Simulation summary

CsLiPu$_{2}$F$_{8}$ (P2/m, #10) by r²SCAN shifted to the HSE06 gap → photon energy at which the direct absorption coefficient reaches 1 μm⁻¹ 3.62 eV, calculated E$_{onset}$ − E$_{g}$ 0.02 eV, photon energy at which the direct absorption coefficient reaches 10 μm⁻¹ 6.55 eV, linear absorption coefficient (direct transitions, 589 nm) 0.00 per μm, ideal PCE at 0.5 μm absorber thickness (direct transitions only) 0.8 %